{"compound": "P on Si's site with added H near the interface of nitrided SiO2 on the polar faces of 4H-SiC", "system": "nitrided SiO2/4H-SiC interface 1 (Si face, (0001)), 5.8 Å into the 4H-SiC", "method": "r2SCAN meta-GGA", "remark": "one site in one model; not checked against measurements", "binding energy (positive if bound) relative to a free H atom (charge +1 before and after) [eV]": -0.16, "binding energy (positive if bound) relative to a free H atom (Fermi level at mid-gap of 4H-SiC) [eV]": 0.31, "binding energy (positive if bound) relative to a free H atom (Fermi level at the CBM of 4H-SiC) [eV]": 1.61}